CuGa2PS2 (space group I-4m2, tetragonal) by PET-OMAD-S (machine-learned potential) → Hill shear modulus 36.61 GPa, Hill-averaged Young's modulus 95.50 GPa, Poisson's ratio (Voigt–Reuss–Hill average) 0.304, speed of sound (longitudinal, polycrystalline) 5.460 km/s, transverse wave speed c_T in a polycrystalline solid 2.896 km/s, Debye characteristic temperature from elastic data 361.7 K
Sc7InN8 (space group P4/mmm, tetragonal) by PET-MAD-S 1.6 (machine-learned potential) → Hill shear modulus 154.0 GPa, Hill-averaged Young's modulus 366.3 GPa, C11 414.5 GPa, C12 76.13 GPa, C13 102.8 GPa, C33 373.9 GPa